At the DFT-r2SCAN level, FeTe2 (iron ditelluride) [P6_3/mmc] shows a net magnetic moment μ of 0.72 μ_B/atom.